Compound & System & Functional & Remark & Core-level Hf 4f7/2 binding-energy shift (relative to Hf bonded to 4 O in gaseous Hf(OiPr)4) [eV] \\
\hline
hydroxylated monoclinic HfO2(-111), with 2.3 terminal OH and 2.3 bridging OH per nm² & Hf atom (bonded to 4 O, and to 2 O of the surface) of intact adsorbed Hf(OiPr)4, coverage 0.57 per nm² & HSE06 ΔSCF on r²SCAN+rVV10 geometries & not checked against measurements; less sure for a transition metal in a compound & -0.13 \\